{"compound": "H-saturated Si(100)-(2×1) dimer surface, one H per dimer atom", "system": "reaction Si-H* + HfCp(NMe2)3 → Si-Hf(C5H5)(NMe2)2* + HNMe2 (ligand exchange on a hydrogen-ended surface), surface supercell of 1.18 nm²", "method": "r²SCAN+rVV10", "H-N distance at the transition state (a bond that the reaction forms) [Å]": 1.33, "Hf-Si distance at the transition state (a bond that the reaction forms) [Å]": 4.51, "Si-H distance at the transition state (a bond that the reaction breaks) [Å]": 1.83, "Hf-N distance at the transition state (a bond that the reaction breaks) [Å]": 2.17, "lower bound on the transition state's imaginary frequency [cm-1]": 953}
{"compound": "B-Ta2O5", "space_group": "C2/c", "system": "Nb on Ta's site, with the pure elements as reservoirs", "method": "r²SCAN with HSE06 band edges", "remark": "not checked against measurements", "formation energy with Fermi level in mid gap [eV]": 0.72, "most stable charge with Fermi level in mid gap [e]": 0.00}
{"compound": "N-substituted Si (Fd-3m, dopant site fraction 3.12%, dopant density 1.5×10²¹ cm⁻³)", "system": "ordered doping, neutral 3m-symmetry centers, lattice parameters constrained to undoped r2SCAN values, excluding spin-orbit coupling", "method": "TASK on r²SCAN geometries", "remark": "not checked against measurements; another form is close in energy, and other methods may prefer it", "shift on doping of the lowest level into which the valence band edge splits (minority spin) [eV]": -0.127, "spectral weight of the lowest level into which the valence band edge splits (minority spin) [%]": 56, "shift on doping of the second-lowest level into which the valence band edge splits (minority spin) [eV]": -0.004, "spectral weight of the second-lowest level into which the valence band edge splits (minority spin) [%]": 24}
{"compound": "a-InGaZnO (In:Ga:Zn = 3:1:2)", "system": "In atom (bonded to 6 O at 2.11 to 2.33 Å), pristine structure from quench run 7", "method": "HSE06 on r²SCAN geometries", "remark": "such values missed their lab check, which had only other elements; a learned potential made the glass", "quadrupole coupling C_Q of ¹¹⁵In [MHz]": -70}